DFT results

Interstitial Si (Si$_\text{i}$) in α-Al$_2$O$_3$ [R-3c, No. 167] (1×10²⁰ cm⁻³ of defects in the +2 charge state, neglecting phonon-carrier scattering) was studied in HSE06 (partly with r2SCAN force constants) + T-matrix and Boltzmann transport (remark: the same calculation in r2SCAN missed its lab check on dopants that give free carriers; the defect's scattering is probably a little low), where its phonon thermal conductivity normal to the c-axis at 300 K equals 24.0 W/m·K and its κ$_L$ ∥ c at 300 K equals 25.1 W/m·K.